Calculated properties

Crystal & System & Theory & Remark & Result \\
\hline
gas-phase ligand-exchange reaction SiH(CH$_{3}$)$_{3}$ + BH$_{3}$ → SiH$_{2}$(CH$_{3}$)$_{2}$ + BH$_{2}$CH$_{3}$ & - & PBE0-D3(BJ)//ωB97X-D3(BJ) & not checked against measurements & activation enthalpy at 298 K relative to the separated reactants on the singlet surface 29.6 kJ mol⁻¹ \\
gas-phase reaction AsH2(OH) → AsH + H2O & - & ωB97M(2)//PBE0-D3(BJ) & not checked against measurements; the products need a change of spin & enthalpy of activation at 298 K (one step) 219.5 kJ mol⁻¹ \\
gas-phase conversion of HfI$_{4}$ to Hf(CH$_{3}$O)I$_{3}$ via protonolysis by CH$_{3}$OH with release of HI & - & ωB97M-V//ωB97X-D3(BJ) & this method missed its lab check on activation energies & activation enthalpy at 298 K relative to the separated reactants on the singlet surface 0.0 kJ mol⁻¹ \\
gas-phase abstraction Ir(EtCp)(chd) + OH → Ir(cyclo[CH2CHCHCHCHCH])(EtCp) + H2O & chd: 1,3-cyclohexadiene & PW6B95-D3(BJ)//ωB97X-D3(BJ) & the same calculation in ωB97M-V missed its lab check on activation energies; part of the path wasn't followed, so the barrier may be higher & activation enthalpy ΔH‡ at 298 K for the doublet pathway from isolated reactants -34.4 kJ mol⁻¹ \\
the gas-phase reaction MoOCl4 + cyclo[CH2SiH2CH2SiH2] → MoO(CH2SiH2CH2SiH2Cl)Cl3 & second reactant: a molecular model of a carbosilane ring of two Si; surface modeled: a low-k organosilicate & PW6B95-D3(BJ)//ωB97X-D3(BJ) (ωB97X-V for some structures) & not checked against measurements & activation enthalpy at 298 K relative to the separated reactants on the singlet surface 97.1 kJ mol⁻¹ \\
gas-phase addition MoO2(acac)2 + H2 → Mo(acac)2(OH)2 & acac: acetylacetonate & r2SCAN-D4//ωB97X-D3(BJ) & not checked against measurements & activation enthalpy at 298 K relative to the separated reactants on the singlet surface 163.3 kJ mol⁻¹ \\
gas-phase reaction SbH2(NEtMe) → SbH + HNEtMe & - & ωB97M(2)//PBE0-D3(BJ) & not checked against measurements; the products need a change of spin & enthalpy of activation at 298 K (one step) 165.0 kJ mol⁻¹ \\
the gas-phase reaction SnCl3(OEt) → SnHCl3 + MeCHO & - & ωB97M(2)//PBE0-D3(BJ) & not checked against measurements & enthalpy of activation at 298 K (one step) 209.9 kJ mol⁻¹ \\
gas-phase reaction Ru(acac)3 + NH3 → Ru(NH2)(acac)2 + Hacac & acac: acetylacetonato & ωB97M(2)//PBE0-D3(BJ) & not checked against measurements; the saddle lies below the separated products; a lower saddle may have been missed; the barrier from the reactants' complex may be much higher & ΔH‡ (298 K), one step, relative to separated reactants 111.2 kJ mol⁻¹ \\
gas-phase reaction Al(iPr-amd)(CH3)2 → Al(CH3)3 + CH3CH(CH3)NCNCH(CH3)CH3 & iPr-amd: N,N'-diisopropylacetamidinate & r2SCAN+rVV10//PBE0-D3(BJ) & the same calculation in ωB97M-V missed its lab check on main-group barriers; the saddle lies below the separated products; a bond opens before this saddle, over an unknown barrier & activation enthalpy at 298 K (one step) 230.5 kJ mol⁻¹ \\
gas-phase reaction WF6 + H2O → WF5(OH) + HF & - & ωB97M-V//PBE0-D3(BJ) & not checked against measurements; the barrier from the reactants' complex may be much higher & ΔH‡ (298 K), one step, relative to separated reactants 68.8 kJ mol⁻¹; ΔG^‡ at 298 K, 1 bar for one step, referenced to isolated reactants 111 kJ mol⁻¹; ΔG^‡ at 500 K, 1 bar for one step, referenced to isolated reactants 141 kJ mol⁻¹; ΔG^‡ at 700 K, 1 bar for one step, referenced to isolated reactants 170 kJ mol⁻¹ \\
gas-phase reaction MnCp2 + H2O → MnCp(OH) + CpH & - & CCSD(T)//PBE0-D3(BJ) & not checked against measurements; the saddle lies below the separated products; a ground state's spin is unsure; the barrier from the reactants' complex may be much higher & ΔH‡ (298 K), one step, relative to separated reactants 37.2 kJ mol⁻¹ \\